ScInAlN3 in P3m1 by DFT (PBEsol) -> long-wavelength refractive index (mean over directions) 2.868, birefringence (extraordinary less ordinary index) -0.005